DFT results

GGA-PBEsol run on rhombohedral ordered AlP0.5As0.5(11-20) surface (space group R3m), 9.9 Å thin film finished: valence band maximum below the vacuum level = 5.49 eV
SevenNet-l3i5 (machine-learned potential) run on tetragonal AsMn2(001) surface (space group P4/nmm), 12.6 Å thin film finished: γ_surf = 1.20 J m-2
GGA-PBEsol run on monoclinic Ge4SSeTe2 (space group Cm) (remark: without LO-TO splitting) finished: highest optical phonon frequency at Γ = 237 cm^-1
MACE-MPA-0 (machine-learned potential) run on MgZnO2 (space group Cm) finished: ΔHf = -2.17 eV per atom
GGA-PBEsol run on GeSi2C2Sn (space group Cm), (010) surface, 6.9 Å film finished: γ_surf = 1.34 J m-2
SCAN run on Zr4Co7Si6 (space group Im-3m) finished: average DOS within approximately ±0.4 eV of the Fermi level = 0.508 states/eV per atom
MACE-MPA-0 (machine-learned potential) run on rock-salt SnSe (space group Fm-3m), neutral Sn-on-Se antisite, 32-atom cell, Sn-rich finished: E_f = 0.59 eV
GGA-PBE run on tetragonal ordered InP0.8As0.2 (space group I-4m2) finished: lattice constant a = 4.249 Å, lattice parameter c = 29.98 Å, density = 4.744 g/cc, average nearest-neighbor distance ⟨dNN⟩ = 2.594 Å, smallest interatomic separation = 2.587 Å
revPBE run on rhombohedral GeI2LaY (space group R3m), free-standing 2D crystal, 2 layers thick (remark: doubtful) finished: valence band maximum below the vacuum level = 4.69 eV
GGA-PBE run on orthorhombic ordered PbS0.75Se0.25 (space group Cmmm), substitutional aluminum on the lead site (next to 5 S and 1 Se), +1.5% (001) biaxial strain ({110} of the parent cubic lattice), 12.5% Al-doped finished: lattice constant a = 8.703 Å, b = 12.31 Å, lattice parameter c = 4.202 Å, average nearest-neighbor distance at the 6-coordinate dopant site = 2.807 Å, volume change per atom = -0.907 %
RPBE run on tetragonal Hf2Si (space group I4/mcm), neutral silicon-site vacancy, 24 atoms/cell finished: average DOS within approximately ±0.4 eV of the Fermi level = 0.520 states/eV per atom
rev-vdW-DF2 run on trigonal S2SeSnTeW (space group P3m1), neutral tellurium on the selenium site, 24 atoms/cell finished: average DOS within approximately ±0.4 eV of the Fermi level = 0.311 states/eV per atom
GGA-PBEsol run on orthorhombic KNb2O6Rb (space group Amm2), substitutional nitrogen on the oxygen site (site 4 of 4), 16.7% N-doped (remark: doubtful: the moment doesn't fit the electron count, so bands are partly filled on this k-mesh) finished: computed largest eigenvalue gap in the neighborhood of the Fermi level = 0.648 eV, computed highest occupied to lowest unoccupied eigenvalue gap = 0.000 eV
GGA-PBEsol run on monoclinic ordered Zr0.5Ti0.5O2 (space group Pc) finished: lattice constant a = 4.946 Å, b = 4.947 Å, lattice parameter c = 5.332 Å, density = 5.202 g/cc, average nearest-neighbor distance ⟨dNN⟩ = 1.913 Å, interaxial angle β in the conventional cell = 96.41 °; vs measured: Zr0.5Ti0.5O2 (orthorhombic, Pbcn): density 5.15 g/cm³ (theoretical density from unit cell)
LDA run on YMnAl (space group P4/nmm), (100) surface, 6.3 Å film finished: average DOS within approximately ±0.2 eV of the Fermi level = 0.827 states/eV per atom, spin polarisation in the vicinity of the Fermi level = 0.09 %, maximum spin magnetic moment on a single atom = 2.308 Bohr magnetons
r²SCAN run on CoAgCu2 (space group P-6m2), (11-20) surface, 5.2 Å film (remark: doubtful) finished: spin polarisation in the vicinity of the Fermi level = -5.21 %